Computed values

At the DFT (r2SCAN) level, Ga on Al's site near the interface of Al2O3 on Al0.25Ga0.75N(0001) (0.9 Å into the amorphous Al2O3 from interface 2, the N face, (000-1), of Al0.25Ga0.75N against Al2O3, at a site bonded to 1 N + 3 O, Fermi level at the VBM of Al0.25Ga0.75N, against α-Ga and fcc Al) (remark: one site in one model; not checked against measurements) shows an E_f (q = +1) of 3.51 eV and an E_f (q = 0) of 2.63 eV. According to DD-RSH-CAM, In substituting for Ge (InGe) in Ge₄SeS₃ [P-1] (chemically ordered alloy, 2i site, 3 S neighbors, mean bond length 2.44 Å) has a nearest-neighbour In–S distance, charge state +1 of 2.56 Å, an In displacement from the ideal lattice site, charge state +1 of 0.53 Å, a nearest-neighbour In–S distance, charge state 0 of 2.62 Å, an In displacement from the ideal lattice site, charge state 0 of 0.24 Å, a nearest-neighbour In–S distance, charge state -1 of 2.74 Å and an In displacement from the ideal lattice site, charge state -1 of 0.29 Å. At the rev-vdW-DF2 on r2SCAN+rVV10 geometries level, the reaction Si-CH3 + CH3OH → Si-OCH3 + CH4 of one molecule with one Si-CH3 bond in a-SiC:H (42 at.% H, Si₄₀C₄₄H₆₀) (single Si–C bond (1.87 Å) selected for a low-lying transition state, with the Si under attack coordinated by 1 H + 3 C and the leaving C coordinated by 3 H + 1 Si, angles to the bond 107°, 112° and 114°) (remark: the same calculation in r2SCAN+rVV10 missed its lab check on reaction energies; the glass is a bond-switching model) shows a final-state energy relative to the free reactant molecule and pristine glass (by-product in the gas phase, negative if exoergic) of -1.13 eV. According to RPBE//rev-vdW-DF2, the reaction Al(N(CH3)2)* + H* → Al* + HN(CH3)2* on Al/Cu-terminated η2-CuAl(001) (axes b < c < a) (remark: the saddle is only one stage's, and another may be higher; a lower path, on which other bonds change too, may exist; DFT didn't follow the whole path) has a transition-state energy relative to the separately adsorbed reactants of 1.19 eV. According to hybrid DFT (HSE06), a H–O defect pair (Hᵢ–Oᵢ) in beta-Ga₂O₃ (M_tot = 1 μ_B at q = 0, M_tot = 0 μ_B at q = -1, metastable state at q = 0) (remark: one charge is never the lowest (negative U)) has a (0/−) CTL above the VBM of 1.73 eV and a (0/−) CTL below the CBM of 2.48 eV. At the G0W0@ωB97X-D3(BJ)//ωB97X-D3(BJ) level, gaseous Pd(PF3) (name: (trifluorophosphine)palladium) (remark: not checked against measurements) shows a binding energy of occupied level 1, counted from the highest, with levels of like energy grouped of 8.6 eV, a binding energy of occupied level 2, counted from the highest, with levels of like energy grouped of 9.3 eV, a binding energy of occupied level 3, counted from the highest, with levels of like energy grouped of 10.0 eV, a binding energy of occupied level 4, counted from the highest, with levels of like energy grouped of 13.6 eV, a binding energy of occupied level 5, counted from the highest, with levels of like energy grouped of 15.4 eV and a binding energy of occupied level 6, counted from the highest, with levels of like energy grouped of 15.8 eV. According to hybrid DFT (HSE06), a F–Hf defect pair (FO–HfLa) in A-La₂O₃ (most stable configuration of each charge state) (remark: not checked against measurements) has a change in defect formation energy at -1.5% volumetric strain under hydrostatic deformation, charge state +2, Fermi level at the VBM of -56 meV, a change in defect formation energy at +1.5% volumetric strain under hydrostatic deformation, charge state +2, Fermi level at the VBM of 43 meV, a ΔE_form (-2% biaxial strain, (001) plane, q = +2, E_F at VBM) of -76 meV, a ΔE_form (+2% biaxial strain, (001) plane, q = +2, E_F at VBM) of 210 meV, a formation enthalpy change of the defect in charge state +2 with uniaxial loading along [100] to -1% strain, preferred orientation, Fermi energy at the valence-band edge of 20 meV and a formation enthalpy change of the defect in charge state +2 with uniaxial loading along [100] to +1% strain, preferred orientation, Fermi energy at the valence-band edge of 20 meV. At the r2SCAN ΔSCF level, a Na–vacancy defect pair (NaCd–VCd) in zinc blende CdTe (charge -1, atom: Te with 1 Te at 2.79 Å, 2 Cd at 2.91 Å and 1 Na at 3.08 Å, 2.4 Å from the defect) (remark: such values missed their lab check, which had only other elements) shows a Te 3d initial-state CLS vs. defect-free bulk of 0.32 eV. According to HSE06 ΔSCF on r2SCAN geometries, an O atom (neighbours Ga at 1.96 Å (which has 5 O), In at 2.17 Å (5 O), In at 2.19 Å (5 O), In at 2.37 Å (6 O); 2.93 Å from the defect) at interstitial H (charge -1; as H on metal; nearest metals In at 1.7 Å, Ga at 2.7 Å, In at 2.8 Å, Ga at 2.8 Å and Ga at 3.4 Å) in amorphous In-Ga oxide (In:Ga = 1:1) (remark: not checked against measurements; a learned potential made the glass; usually not the lowest form at this charge; without the cell's charged background, about 0.2 eV higher per unit of positive charge) has an oxygen 1s core-level binding energy minus its mean value in the film without defects of -0.11 eV. At the DD-PBE0 on HSE06 geometries level, a Ga–vacancy defect pair (GaTi–VO) in rutile TiO₂ (charge 0, spin 1/2, about C1 symmetry, nucleus: Ti with 6 O at 2.00 to 2.02 Å, with the most spin) (remark: hardly checked against measurements for such a metal; the defect's images may have set the spin's place; much of the isotropic part may be the PAW potential's error; the orbital term is left out, and may be large) shows a ⁴⁷Ti Fermi contact term a_iso of 20.6 MHz. At the r2SCAN+rVV10 level, a Hf adatom on Ag(100) shows an energy change for site exchange with a surface atom of -1.487 eV. At the r2SCAN ΔSCF level, a Zn atom (neighbours O at 1.87, 1.92, 2.02 and 2.08 Å; nearest metal Zn at 2.69 Å; 2.59 Å from the defect) at interstitial H (charge +1; as a hydroxyl; nearest metals Zn at 2.3 Å, Zn at 2.4 Å, Zn at 2.4 Å, Zn at 2.6 Å and Ga at 3.6 Å) in amorphous gallium zinc oxide with an atomic Ga:Zn ratio of 1:1 (remark: not checked against measurements; a learned potential made the glass; without the cell's charged background, about 0.2 eV higher per unit of positive charge) shows a zinc 2p core-level binding energy minus its mean value in the film without defects of 0.02 eV. At the transition-state theory on r2SCAN+rVV10 level, the etch step H(g) → H (on its neighbour C), with the surface's C-C parted (the first reaction of H• near the C-C back bond of (*C)2(*CH)CH) on diamond(100)(2×1) with each dimer atom capped by one H (A = 1.01 nm² per surface cell) (remark: this method missed its lab check on barriers; another bond may react more easily; semilocal DFT tends to lower or remove radicals' barriers) shows a log10 r (r in s⁻¹ per free site) from the gas phase at 1 Torr, 25 °C of -20.1, a log10 r (r in s⁻¹ per free site) from the gas phase at 1 Torr, 250 °C of -9.4 and a log10 r (r in s⁻¹ per free site) from the gas phase at 1 Torr, 600 °C of -3.8. At the transition-state theory on RPBE with r2SCAN+rVV10's prefactor level, a single Rh adatom on Au(111) (remark: the same calculation in r2SCAN+rVV10 missed its lab check on barriers; functionals disagree on its spin; only a scale, as the barrier is under 3 kT) shows a k_hop per path along the easiest direction (T = 250 °C) of 1.9e+11 s⁻¹ and a k_hop per path along the easiest direction (T = 400 °C) of 3.3e+11 s⁻¹. According to hybrid DFT (HSE06), a C interstitial (Cᵢ) in diamond-cubic Ge (at the measured lattice, charge +1, spin 1/2, about C2v symmetry, nucleus: C with 3 Ge at 1.86 to 1.95 Å, part of the defect and with the most spin) has a principal ¹³C hyperfine coupling constant of smallest magnitude of 32.4 MHz, a middle principal component of the carbon-13 HFC tensor (ordered by magnitude) of 32.8 MHz, a largest-magnitude principal value of the ¹³C hyperfine tensor of 208 MHz and a core-polarization correction to the ¹³C Fermi-contact hyperfine coupling of -70.1 MHz. According to harmonic transition-state theory on r2SCAN+rVV10//rev-vdW-DF2, the reaction Ir(C2H4)2(acac)* → Ir(C2H4)2* + acac* on Ir(111) precovered with 11.2 Al per nm² (1.61 nm² cell, acac: acetylacetonate) (remark: the same calculation in rev-vdW-DF2 missed its lab check on clean surfaces' barriers; the surface itself rearranges; an adsorbed state may be short-lived; the search may have missed a lower arrangement of the layer; DFT didn't follow the whole path; may be too fast, as any rise to the separated fragments isn't counted) has a log10(k_1/s⁻¹), forward step, T = 200 °C of 10.8, a log10(k_1/s⁻¹), forward step, T = 300 °C of 11.3 and a log10(k_1/s⁻¹), forward step, T = 400 °C of 11.6. According to DFT (r2SCAN), interstitial F at the coincidence interface of IrAl(110) with O-terminated α-quartz SiO₂(0001) (1 solute per 1.27 nm², 10:6 surface unit cell match, twist angle 0°, SiO₂ strain 1.4% and -0.6%) (remark: not checked against measurements; an idealized interface, with no sites tried inside the SiO2; the partner has distorted; the host has moments that may be an artifact; the conductor would break within itself first; the fracture surfaces are metastable; the bare oxygen-rich face may have a lower form) has a ΔE_FS of an interstitial solute, bulk IrAl site to IrAl fracture surface (negative if bound) of -7.27 eV. According to DFT (LDA), Y/V co-doped orthorhombic Pbcn HfO₂ with 6.25% Y and 6.25% V on the cation sites (fully relaxed, single Hf₂₈Y₂V₂O₆₄ SQS) (remark: not checked against measurements) has an E − E_Pca2_1 of 87.0 meV per formula unit. According to transition-state theory on r2SCAN+rVV10, the reaction Ge-O + HBr → Ge-Br + H-O of one molecule with one Ge-O bond in amorphous GeO2 (at one 1.74 Å bond picked for a low transition state, with the attacked Ge bonded to 4 O, and the leaving O to 2 Ge at an angle of 131° to the bond) (remark: not checked against measurements; a learned potential made the glass; may be several orders of magnitude too high; rough, as the saddle's unstable mode wasn't resolved; the attacked bond doesn't fully break; a higher saddle may lie on the way; no tunnelling or back reaction) has a base-10 logarithm of the unimolecular rate constant in s⁻¹ for reaction of the pre-reactive complex at 25 °C of 10.5 and a log10 of the rate in s⁻¹, normalized per bond, at the equilibrium gas loading for 1 bar and 25 °C of 6.9. According to DD-RSH-CAM + a hydrogenic model with r2SCAN's band mass, Gd substituting for Mg (GdMg) in MgZn₃Se₄ [P-43m] (ordered alloy) (remark: this method missed its lab check; 4f levels left out) has a (+/0) CTL above the VBM of 3.34 eV and a (+/0) CTL below the CBM of 0.03 eV. At the r2SCAN + one-dimensional multiphonon theory with HSE06 coupling level, Nb substituting for Ga (NbGa) in 3C-GaP (total magnetic moment 2 μB for q = 0 and 1 μB for q = -1) (remark: the spin is unsure; such values missed their lab check badly, and real capture can be far faster) shows a direct multiphonon electron capture cross-section at 300 K, charge state 0 of 1.1e-15 cm². According to r2SCAN+rVV10, the reaction Si-O + H2S → Si-SH + H-O of one molecule with one Si-O bond in porous OSG (SiCOH) with CH3/Si = 2/3 (Si₂₇C₁₈O₄₅H₅₄ cell) (scission of one 1.63 Å bond chosen for its low-lying transition state, with 3 O and 1 C around the attacked silicon and 2 Si subtending 144° at the leaving oxygen) (remark: the glass is a bond-switching model; rough, as the saddle's unstable mode wasn't resolved) has a zero-point energy correction to the transition-state energy relative to the free gas and the empty glass of 0.09 eV. At the r2SCAN-D4/SMD//B3LYP-D4 level, the aqueous cleavage of the Zn-O bond of Zn(OH)(H2O)2-OZn(OH)(H2O)2 (a cluster model of an oxide of In, Ga, Zn or Sn, such as IGZO or ITO) by HF with H3O⁺ (explicit solvation by 3 extra waters, 1 molar etchant in preassociated form, bond from metal to entering group formed first) (remark: this method missed its lab check; includes the metal's uptake of water; the metal may hold too few waters; forms with a further bridge, which can be much lower, were left out) shows a Gibbs energy with respect to the infinitely separated reactants of the intermediate with the bond intact and a new group other than water coordinated to the metal at 25 °C of -104.9 kJ mol⁻¹. At the B3LYP-D4/C-PCM level, the second intermediate of the GeH₂(OH)–SeGeH₃ cluster (modelling GeSe) during acid hydrolysis of its Ge–Se bond with H₃O⁺ in water (3 further explicit waters, etchant at 1 mol/L, associative path; at this point: adduct) shows an interatomic distance r(Ge-Se) for the bond to the departing group of 2.963 Å. At the rev-vdW-DF2 level, solid Os(C8H10O)(acac)2 (C8H10O has SMILES C1=CC2CC=CC(C1)O2) (molecular crystal, SG P-1, 2 f.u./primitive cell, hypothetical packing modeled on the Ru analog) (remark: this method missed its lab check on differences between like compounds; this functional's sublimation energies depend on the pseudopotentials) shows a static energy of sublimation ΔE_sub, phonons and molecular vibrations excluded of 147.7 kJ mol⁻¹, a latent heat of sublimation at 298 K of 141.4 kJ mol⁻¹, an energy required to separate the crystal into isolated molecules frozen at their crystal geometry of 153.7 kJ mol⁻¹ and a single-molecule energy change on optimisation in vacuo from the solid-state geometry of -6.0 kJ mol⁻¹. At the DFT (r2SCAN) level, an interstitial Ta impurity in carbon-doped silicon oxide (SiCOH) with 2 CH3 per 3 Si (charge state q = +1, lowest-energy site per supercell, averaged over supercells) (remark: this method missed its lab check; the glass is a bond-switching model) shows a nearest-neighbor distance of Ta of 1.73 Å. According to DFT (r2SCAN), an In atom (with a share of the trapped electrons; neighbours O at 2.06, 2.13, 2.23 and 2.27 Å; nearest metal In at 2.71 Å; 2.03 Å from the defect) at an O vacancy with one H 3.7 Å away (charge -1; as H on metal; the missing O was bonded to 2 In and 1 Ga; the metals nearest to the vacant site are In at 2.0 Å, In at 2.0 Å, In at 3.4 Å, In at 3.4 Å and In at 3.5 Å) in amorphous indium gallium oxide with an atomic In:Ga ratio of 3:1 (remark: such values missed their lab check, which had only other elements; a learned potential made the glass; metals trap two of the electrons, and in HSE06 such forms are almost never as stable as charge +1) has an indium-115 quadrupolar coupling C_Q of 324 MHz and a η_Q of 0.83. At the DFT (r2SCAN) level, an In atom (bonded to 5 O; 2.14 Å from the defect) at an O vacancy with one H 3.5 Å away (charge -1; as H on metal; the missing O was bonded to 2 In and 1 Ga; the metals nearest to the vacant site are In at 1.7 Å, In at 1.8 Å, In at 2.1 Å, In at 3.0 Å and In at 3.6 Å) in a-InGaZnO (In:Ga:Zn = 4:1:1) (remark: not checked against measurements; a learned potential made the glass; it may ionize in a larger cell; metals trap two of the electrons, and in HSE06 such forms are almost never as stable as charge +1; without the cell's charged background, about 0.2 eV higher per unit of positive charge; with the core hole its sign may differ) shows an initial-state In 1s binding energy relative to the average for indium in the defect-free film of 0.38 eV and an In 1s binding energy shift in the initial-state approximation, relative to the same atom without the defect of 0.08 eV. According to HSE06 ΔSCF on r2SCAN+rVV10 geometries, an Al atom (in C2H6Al; bonded to 2 C, and to 2 O of the surface) of the adsorbed product of the step O-H* + AlMe3 → O-AlMe2* + CH4 on α-quartz SiO₂(10-10) with 7.6 vicinal silanols per nm² (surface coverage 0.76 nm⁻²) (remark: not checked against measurements; the product may have lower forms) has a ΔBE(Al 2p3/2) vs. Al bonded to 3 C in AlMe3(g) of -0.45 eV. According to optB86b-vdW, a monolayer of PtS₂ atop a polar Ga₂Te₃ monolayer isostructural with α-In₂Se₃ (30°-twisted 2×2-on-√3×√3 heterostructure, misfit strain in the polar layer, its octahedral side in contact, its dipole directed away from PtS₂) (remark: not checked against measurements; rough, as the gap is nearly or fully closed) has a valence band edge referenced to the upper vacuum level of -5.433 eV and a conduction-band minimum (CBM) measured from the upper-surface vacuum level of -5.321 eV. At the RPBE level, substitutional Cu on the Si site at the Si-terminated CoSi₂(111)/N-terminated WC-type TaN(0001) coincidence interface (1 solute per 0.86 nm², 7:12 surface unit cell match, twist angle 10.9°, TaN strain -2.2% and -2.2%) (remark: not checked against measurements; an idealized interface, with no sites tried inside the TaN; a lower structure may exist; the clean interface may be only metastable) shows an energy of the solute at its most stable segregation site minus that on a substitutional site in bulk CoSi₂ of -1.01 eV. At the r2SCAN+rVV10 level, a C atom (in C6H16NSi; bonded to H, N and 2 C; one of 2 alike) of reacted SiH3(NiPr2) (split into C6H16NSi (on Cu) and H (on Cu)) on uncovered (100) face of copper (surface coverage 0.99 nm⁻²) (remark: other products may be lower) shows a r(C-H) of 1.10 Å, a r(C-N) of 1.47 Å, a d(C–C) of 1.52 Å and a height above the topmost non-hydrogen atom of the adsorbate-free surface of 3.4 Å.